Calculated properties

HSE06 predicts that Pt6TaSi4 [P-6m2, No. 187] has a volume per atom of 14.9 Å³ per atom. BEEF-vdW predicts that NbAgNi4 [F-43m] has a heat of formation of -0.12 eV per atom. HISS gives SnIn2Ni3 [P6/mmm, No. 191] a density of states within about 0.2 eV of the Fermi energy of 0.343 states/eV per atom. PBEsol predicts that PbNaSeI [R3m, No. 160] has an elastic stiffness c13 of 19.79 GPa, an elastic stiffness c33 of 39.07 GPa, an elastic stiffness c44 of 17.25 GPa, a ν_VRH of 0.286, a longitudinal sound speed in the polycrystalline material of 2.804 km/s and a speed of sound (shear waves, polycrystal) of 1.536 km/s. SCAN gives K2Pt3Te4 [Fmmm] (remark: doubtful: it includes the strain energy of another functional's geometry) a heat of formation of -0.70 eV per atom. PBEsol predicts that PdAu2In2 [P-3m1, No. 164] has a lowest optical phonon frequency at Γ (imaginary shown as negative) of 48.26 cm-1. r²SCAN gives CsRbZnSe [F-43m] a heat of formation of -0.65 eV per atom. PBEsol gives ordered Ag2ZnIn0.5Ga0.5 [Cmmm, No. 65] a density of states within about 0.4 eV of the Fermi energy of 0.285 states/eV per atom, a Γ-point frequency of the computational cell's topmost phonon branch of 177.5 cm-1 and a ΔE_mix vs. I4/mmm Ag2ZnIn and I4/mmm Ag2ZnGa of 6.210 meV atom⁻¹.